Computed values

hcp Zn was studied in PBE+D3, where its elastic constant C33 equals 80.4 GPa, its elastic constant C44 equals 44.2 GPa and its elastic constant C66 equals 68.6 GPa. In experiments on Zn (P63/mmc), the C33 is 61 GPa (hcp, single crystal, 298 K), the C44 is 38.3 GPa (hcp) and the C66 is 63 GPa (single crystal).